Computed values

## Ag15Al16RhSe24S8 [P1]
r2SCANh results
remark: the magnetic order is undecided
highest magnetic moment on any atom: 1.36 μ_B
magnetic polarization J: 0.02 T

## RbCuAu4 [P-6m2]
r²SCAN results
bulk modulus K: 79 GPa